Computed values

compound & symmetry & system & method & mean density of states in a window of roughly ±0.2 eV centred on E_F [states/eV per atom] & average electron speed at the Fermi level [10⁵ m/s] & E_strained − E_unstrained [meV per atom] & average in-plane normal stress (+ tensile, − compressive) [GPa] \\
\hline
orthorhombic ordered Ta0.5Nb0.5Mo & Pmmm, #47 & (010)-plane biaxial strain: -3% & r2SCAN & 0.650 & 7.086 & 29.43 & -9.666 \\